Bi3SbSe3Te3 (space group Cm), Sn substituting for Bi (site 1 of 3), 1 in 12 by MS1 (remark: doubtful: it includes the strain energy of another functional's geometry) → substitution energy 0.33 eV
chalcopyrite InCuS2, Ir(Cu), 1 out of 8 by r2SCAN+D3(BJ) (remark: doubtful: it includes the strain energy of another functional's geometry) → substitution energy 2.91 eV
hexagonal MgB2, Ge(Mg), 1 out of 8 by HSE06 → substitution energy 2.06 eV
ordered In0.5Ga0.5N (space group Pm), Zn(Ga) (site 2 of 3), 1 out of 6 by PBEsol+D3(BJ) (remark: doubtful: it includes the strain energy of another functional's geometry) → substitution energy 2.27 eV
ordered Si0.5Ge0.25Sn0.25 (space group P2/m), Sb(Si) (next to 1 Ge and 3 Si), 1 out of 16 by SOGGA (remark: doubtful) → substitution energy 0.41 eV
rock-salt ScS, Re(Sc), 1 out of 16 by HSE06 (remark: doubtful: it includes the strain energy of another functional's geometry) → substitution energy 4.62 eV
Pb4SnSe2Te3 (space group Fmm2), Bi substituting for Pb (site 3 of 4), 1 in 12 by AM05 (remark: doubtful: it includes the strain energy of another functional's geometry) → substitution energy 0.98 eV
Mg3V2O8 (space group Cmce), Cu substituting for V, 1 in 4 by HSE06 → substitution energy 11.54 eV
Al3Ga2NiSc3 (space group P31m), Cu(Ga), 1 out of 6 by AM05 (remark: doubtful: it includes the strain energy of another functional's geometry) → substitution energy 0.84 eV
L12 Co3V, Nb(V), 1 out of 8 by PET-MAD-S 1.6 (machine-learned potential) → substitution energy 0.26 eV
GaRh2Hf (space group I4/mmm), Pt(Rh), 1 out of 16 by r²SCAN → substitution energy 0.04 eV
Mo3WS6Te2 (space group P3m1), Cr(Mo) (site 1 of 3), 1 out of 9 by rVV10 → substitution energy 0.94 eV